Simulation summary

compound & case & theory & remark & activation barrier (from the adsorbed state) [eV] & transition-state energy (relative to the separated reactants) [eV] & reverse barrier (from the adsorbed products) [eV] & overall barrier (largest rise from any state to a later one, desorption included) [eV] \\
\hline
GaN(0001) with three F for every four top Ga atoms & ligand transfer F* + SiCl2(CH3)2 → Cl* + SiFCl(CH3)2, which hands Cl to a top Ga atom (originally bonded to 3 N and 3 F), cell area 1.40 nm² & rev-vdW-DF2//r2SCAN+rVV10 & r2SCAN+rVV10 missed its lab check on barriers; a higher saddle may lie on the way; other bonds change too; the polar slab has an unscreened field & 0.33 & -0.79 & 1.04 & 1.08 \\